Simulation summary

[r2SCAN+rVV10] Pa-3 PdSb2(110)/P-1 Te3SeO8(001) interface (remark: this method failed a lab check: work of separation): work of separation = 0.311 J m-2
[r2SCAN+rVV10] I4/mmm In(001) on Cc Cu2GeS3(010) (remark: this method failed a lab check: work of separation): work of separation = 0.857 J m-2